First-principles data

We ran GGA-PBEsol on TiMo₂N (titanium molybdenum nitride) in #129 and found that its volume is 12.5 Å³ per atom.